Within r²SCAN, Mo substituting for Ir (site 1 of 2) in FeIr3 (P4/mmm) (1 in 24) is found to have a N(E) within ~0.4 eV of E_F of 0.898 states/eV per atom, a cell spin magnetic moment of 0.001 μB and a highest spin moment of any atom of 3.089 μB.

Within OFR2, Mo3Al2C (P4132) is found to have a N(E) within ~0.4 eV of E_F of 0.656 states/eV per atom.

Within rev-vdW-DF2, Mn on the Ta site (Mn_Ta) in Ta2WGe3Si3 (C2, #5) (sublattice concentration 1/6) is found to have a N(E) within ~0.4 eV of E_F of 0.329 states/eV per atom.

Within HSE, a neutral La vacancy in MgLa2Au3Ga4 (P-4m2) (30-atom cell) is found to have a N(E) within ~0.4 eV of E_F of 0.424 states/eV per atom.

Within SOGGA, Sc2CuGa2 (P4/mbm, #127) is found to have a N(E) within ~0.4 eV of E_F of 0.655 states/eV per atom.

Within r2SCAN+SOC, Zr substituting for Sc in ScAu2AgGa2 (P-3m1) (1 in 6) is found to have a N(E) within ~0.4 eV of E_F of 0.426 states/eV per atom.

Within rev-vdW-DF2, Mo on the Bi site (Mo_Bi) in Pd2BiTe3 (P-3m1, #164) (sublattice concentration 1/6) is found to have a N(E) within ~0.4 eV of E_F of 0.556 states/eV per atom.

InNiSn (F-43m) was studied in GGA-PBEsol, where its N(E) within ~0.4 eV of E_F equals 0.381 states/eV per atom.

Mg12AuIn3 (P4/mmm) was studied in GGA-PBEsol, where its N(E) within ~0.4 eV of E_F equals 0.427 states/eV per atom.

Bi on the Sb site (Bi_Sb) (4-fold site) in BaPdZnSb2 (Cmme, #67) (sublattice concentration 1/12) was studied in HISS, where its N(E) within ~0.4 eV of E_F equals 0.198 states/eV per atom.

Within GGA-PBEsol, In on the Al site (In_Al) (11-fold site) in Ba7Al13 (P-3m1, #164) (sublattice concentration 1/26) is found to have a N(E) within ~0.4 eV of E_F of 0.488 states/eV per atom.

A neutral Hf vacancy defect (Vac_Hf) (site 1 of 2) in HfAs (R3m, #160) (supercell of 28 atoms) was studied in rSCAN, where its N(E) within ~0.4 eV of E_F equals 0.377 states/eV per atom.

Within GGA-PBEsol, a neutral Ni antisite on the Sb site (Ni_Sb) (site 3 of 3) in MgLa2Ni3Sb4 (P-4m2, #115) (supercell of 30 atoms) is found to have a N(E) within ~0.4 eV of E_F of 0.470 states/eV per atom.

Pd on the Ni site (Pd_Ni) in rhombohedral perovskite LaNiO3 (sublattice concentration 1/8) was studied in GGA-PBEsol, where its N(E) within ~0.4 eV of E_F equals 0.388 states/eV per atom.

Within HISS, a neutral Pd vacancy defect (Vac_Pd) in Y2IrPdC (P4/mmm, #123) (supercell of 40 atoms) is found to have a N(E) within ~0.4 eV of E_F of 0.327 states/eV per atom.

Within GGA-PBEsol, Hf substituting for Zr in Zr2V3Ru (P63/mmc) (1 in 12) is found to have a N(E) within ~0.4 eV of E_F of 1.035 states/eV per atom.

Within HSE, Ti substituting for V in VMo2CrN4 (P3m1) (1 in 4) is found to have a N(E) within ~0.4 eV of E_F of 0.221 states/eV per atom, a degree of spin polarisation around E_F of -4.39 %, a cell spin magnetic moment of 5.618 μB and a highest spin moment of any atom of 2.328 μB.

V2NiAu (P4/mmm, #123) was studied in r2SCAN+rVV10, where its N(E) within ~0.4 eV of E_F equals 0.966 states/eV per atom.

Cu on the Fe site (Cu_Fe) (4-fold site) in parahibbingite (H3Fe2O3Cl) (sublattice concentration 1/8) was studied in GGA-PBEsol, where its N(E) within ~0.4 eV of E_F equals 0.503 states/eV per atom, its degree of spin polarisation around E_F equals -93.09 %, its cell spin magnetic moment equals 29 μB and its highest spin moment of any atom equals 3.638 μB.

Within GGA-PBEsol, Pb on the Ge site (Pb_Ge) in Zr4Co7Ge6 (Im-3m, #229) (sublattice concentration 1/12) is found to have a N(E) within ~0.4 eV of E_F of 0.581 states/eV per atom.

Within vdW-DF, CsCl-type MnPd (remark: not the ground state) is found to have a N(E) within ~0.4 eV of E_F of 0.537 states/eV per atom, a degree of spin polarisation around E_F of -44.05 % and a highest spin moment of any atom of 4.045 μB. Experiment gives MnPd (P4/mmm) an ordered moment of 4.4 μB (for Mn, neutron diffraction).

A neutral Ni vacancy defect (Vac_Ni) (site 2 of 7) in CoNi14Cu (Amm2, #38) (supercell of 48 atoms) was studied in r²SCAN, where its N(E) within ~0.4 eV of E_F equals 1.149 states/eV per atom, its degree of spin polarisation around E_F equals -73.74 %, its cell spin magnetic moment equals 34.65 μB and its highest spin moment of any atom equals 2.052 μB.

A neutral Hf vacancy defect (Vac_Hf) in HfRh2Ga (I4/mmm, #139) (supercell of 32 atoms) was studied in mTASK, where its N(E) within ~0.4 eV of E_F equals 0.311 states/eV per atom.

Pt on the Au site (Pt_Au) (site 2 of 4) in Au4AgCu2Sn5 (P3m1, #156) (sublattice concentration 1/12) was studied in HISS, where its N(E) within ~0.4 eV of E_F equals 0.296 states/eV per atom.